First-principles data

BN (F-43m), C_N–H_i center, charge -1, spin 1/2, about Cs symmetry, nucleus: N with 1 H at 1.04 Å and 3 B at 1.53 Å, 2.38 Å from the atom with the most spin / r2SCAN on HSE06 geometries (remark: this charge is never the stable one; in a test radical the isotropic part was over 25% off the all-electron value) / a_iso(¹⁴N): 38.3 MHz / axial part b of the ¹⁴N hyperfine interaction (A∥ = a_iso + 2b): 3.61 MHz
2H-AlN, Ti_Al–Zr_Al center, charge -1, spin 1/2, about Cs symmetry, nucleus: N with 2 Al at 1.80 Å, 1 Ti at 2.05 Å and 1 Zr at 2.09 Å, 2.09 Å from the atom with the most spin / DD-PBE0 on HSE06 geometries (remark: the ground state is unsure) / a_iso(¹⁴N): -2.19 MHz / axial part b of the ¹⁴N hyperfine interaction (A∥ = a_iso + 2b): 1.20 MHz / ¹⁴N quadrupole coupling constant e²qQ/h: -0.99 MHz / spin density integrated over the atom's Voronoi cell: 0.040 electrons
wurtzite GaN, As_N–Be_Ga center, charge 0, spin 1/2, about Cs symmetry, nucleus: N with 1 Be at 1.73 Å and 3 Ga at 1.94 to 1.98 Å, 3.02 Å from the atom with the most spin / DD-PBE0 on HSE06 geometries / a_iso(¹⁴N): 10.2 MHz / axial part b of the ¹⁴N hyperfine interaction (A∥ = a_iso + 2b): 3.73 MHz / spin density integrated over the atom's Voronoi cell: 0.071 electrons